Compound  Space group  Case  Theory  Remark  Result
Ra2LuMoO6  Fm-3m, cubic  -  DFT-PBEsol  -  density of states within about 0.4 eV of the Fermi energy 0.371 states/eV per atom
Cs2PdSeTe  Imm2  neutral Cu interstitial, 35-atom cell, from the pure elements  N12  doubtful: it includes the strain energy of another functional's geometry  defect formation energy 1.75 eV
VB  Pnma  (001) surface, 6.4 Å film  DFT-HSE06  -  WF 4.45 eV
Ga2Al2AsSb3  Cm  neutral Sb vacancy (site 3 of 6), 48-atom cell, from the pure elements  DFT-PBEsol  doubtful: it relaxed to a cell whose proportions differ from the given one's by over 8%  defect formation energy 2.63 eV